First-principles data

[HSE06+D3(BJ)] triclinic NbMoS₃Se [P1], chlorine incorporated on the selenium sublattice, substitution level 1/6: ΔE_sub = -1.13 eV
[HSE06] trigonal Ti₃TaNb₂Ru₆ [P3̄m1] (remark: doubtful: it includes the strain energy of another functional's geometry): E_f = -0.69 eV atom⁻¹